Within GFN1-xTB (tight binding), SnSi₇ (P-43m) ((001) biaxial strain, ε = +0.5%) is found to have a calculated band gap of 0.00 eV. IrCu₂Al₃ (Fmm2) was studied in PET-OMat-S (machine-learned potential), where its mean atomic volume equals 14.0 Å³/atom. Ba₂FeNbO₆ (P4/mmm) was studied in GGA-PBE (remark: doubtful: it includes the strain energy of another functional's geometry), where its heat of formation equals -2.60 eV atom⁻¹. Within r²SCAN, La2FeAlO6 (Fm-3m) (at 7.5 GPa) is found to have a unit-cell edge length a of 7.618 Å, a mass density of 6.862 g cm⁻³, a nearest-neighbor distance averaged over all atoms of 2.032 Å, a distance from oxygen to the closest atom in its first coordination shell of 1.854 Å, a d_max from O to its first coordination shell of 1.955 Å and a relative volume variation of -3.414 %. CaCuV₄O₁₂ (P-1) ((001) biaxial strain, ε = +1.5%) was studied in PET-OMat-S (machine-learned potential), where its mean atomic volume equals 14.5 Å³/atom. Within GGA-PBE, Nb₅C₂N₃ (Immm) ((001) biaxial strain, ε = -1.2%) is found to have a unit-cell edge length a of 3.102 Å, a b of 4.373 Å, a unit-cell parameter c of 16.01 Å, a mass density of 8.114 g cm⁻³, a nearest-neighbor distance averaged over all atoms of 2.181 Å and a distance from nitrogen to the closest atom in its first coordination shell of 2.187 Å. Within GGA-PBE, W₃MoO₁₂ (R-3) ((11-20) biaxial strain, ε = -1%) is found to have a strain energy of 1.848 meV per atom and a mean in-plane stress (negative in compression) of -1.192 GPa. Within PET-MAD-S 1.6 (machine-learned potential), Ga6P2AsSb3 (Pm) is found to have a heat of formation of -0.30 eV atom⁻¹. CuGaO₂ (Cmc2₁) (uniaxial strain ε = +1.6% along [001]) was studied in rev-vdW-DF2, where its unit-cell edge length a equals 3.198 Å, its b equals 5.815 Å, its unit-cell parameter c equals 10.16 Å, its mass density equals 5.812 g cm⁻³, its nearest-neighbor distance averaged over all atoms equals 1.891 Å and its distance from gallium to the closest atom in its first coordination shell equals 1.838 Å. Experimentally, unstrained CuGaO2 (R-3m) has a density of 6.034 g/cm³ (X-ray). Within optB88-vdW, half-Heusler HfNiSn (uniaxial strain ε = -1.5% along [111]) is found to have a minimum optical phonon frequency ω_min at the Γ point (imaginary modes negative) of 162.4 cm-1. Within MACE-MPA-0+D3(BJ) (machine-learned potential), Zn₄GeSiO₈ (I-4) (remark: without LO-TO splitting) is found to have a maximum zone-center phonon frequency (no LO-TO splitting) of 856 cm-1. Within vdW-DF, Hf2S2SeTe (P3m1) is found to have a density of states within about 0.2 eV of the Fermi energy of 0.320 states/eV per atom.